Computed values

We ran r²SCAN on OsSiZr [Pnma] and found that its density of states at the Fermi level with spin-orbit coupling is 0.13 per eV per atom and its cohesive energy including spin-orbit coupling is 6.91 eV atom⁻¹.
Experimentally, Tl5Te3 (I4/mcm) has a band gap of 0 eV (body-centered tetragonal, a metal, no gap). When Tl5Te3 [I4/mcm] is calculated with HSE, the computed band gap including spin-orbit coupling is 0.00 eV.
When Ca2Au3ZnAl4 [P-4m2] is calculated with r²SCAN (remark: metallic, and in good metals electrons carry most of the heat), the K/G is 3.19, the longitudinal sound velocity is 4.12 km s⁻¹, the shear wave velocity is 1.94 km s⁻¹, the mean acoustic wave velocity is 2.18 km s⁻¹, the Debye characteristic temperature is 240 K and the minimum lattice thermal conductivity is 0.61 W/(m·K).
When Y2Ni2Zn15 [R-3m] is calculated with r²SCAN, the ρλ product along the least favorable axis is 20.3 ×10⁻¹⁶ Ω m².
We ran r²SCAN on Ga₃NiY [I4̄m2] and found that its unscreened Drude plasma energy is 4.89 eV, its smallest principal Drude plasma energy ħω_p is 4.69 eV, its lowest plasmon frequency is 14.70 eV, its αs (opaque sample) is 45 %, its T_vis of a 10 nm film is 27 % and its hyperbolic window width is 0.00 eV.
When CuF₆GaRb [C2] is calculated with r2SCAN+U, the average Bader volume per Rb atom is 26.8 Å3, the average Bader volume per Cu atom is 9.2 Å3, the average Bader volume per Ga atom is 6.6 Å3 and the average Bader volume per F atom is 15.4 Å3.
When alpha-Ge₄O₉Pb is calculated with r²SCAN, the electron eff. mass (ab plane) is 0.82 m₀ and the electron effective mass me* along the c direction is 0.88 m₀.
When HfMn₂Pd₉ [P4/mmm] is calculated with r²SCAN, the nearest-neighbour Mn–Pd distance is 2.74 Å, the minimum Pd–Pd interatomic distance is 2.76 Å and the nearest-neighbour Hf–Pd distance is 2.79 Å.
We ran r2SCAN+rVV10 on ClLaSe [Pnma] and found that its K0 is 71 GPa.
When B₂NbW [Pmc2₁] is calculated with r²SCAN, the minimum B–B interatomic distance is 1.87 Å, the nearest-neighbour W–B distance is 2.34 Å and the nearest-neighbour Nb–B distance is 2.36 Å.
When Hf3Al7 [C2/m] is calculated with r²SCAN, the avg. Im ε_inter for λ from 800 to 2500 nm is 37.
When MgZnV2O6 [Cm] is calculated with HSE, the computed smallest direct band-gap energy Eg,dir is 3.25 eV.